harmonic transition-state theory on RPBE//rev-vdW-DF2 gives the reaction Si3H8* → SiH3SiH2SiH2* + H* on Si-terminated PtSi(011) (axes b < a < c) precovered with 5.1 F per nm² (1.58 nm² cell) (remark: any barrier to entering the layer is left out) a log10(reaction probability per collision from the gas) at 300 °C, site blocking by the layer ignored of -16.5. harmonic transition-state theory on r2SCAN+rVV10//rev-vdW-DF2 gives the reaction Ni(iPr-dad)2* → Ni(CH3CH(CH3)NCHCHNC(CH3)CH3)(iPr-dad)* + H* on Ni/Si-terminated NiSi(111) precovered with 0.6 iPr-dad per nm² (1.54 nm² cell, iPr-dad: 1,4-diisopropyl-1,4-diazabutadiene) (remark: the same calculation in rev-vdW-DF2 missed its lab check on clean surfaces' barriers; any barrier to entering the layer is left out; may be too fast, as any rise to the separated fragments isn't counted) a log10(reaction probability per collision from the gas) at 300 °C, site blocking by the layer ignored of -1.2.